Calculated properties

- reaction CH3OH* → CH3* + OH* on Ru(10-15) precovered with 1.2 dmpd per nm², 1.69 nm² cell, dmpd: 2,4-dimethylpentadienyl: rev-vdW-DF2 C-O separation at the saddle point for the dissociating bond 2.08 Å, magnitude of the imaginary vibrational wavenumber at the saddle point, slab kept rigid 518 1/cm, q_ads(TS), net Bader charge -0.29 e, zero-point energy contribution to the forward activation barrier -0.15 eV